DFT results

Compound & Theory & Remark & Single-step activation enthalpy at 298 K [kJ/mol] \\
\hline
gas-phase reaction SiCl3OCH(CH3)2 → CH3CHCH2 + SiCl3OH & ωB97M(2)//PBE0-D3(BJ) & the same calculation in ωB97M-V missed its lab check on main-group barriers & 224.1 \\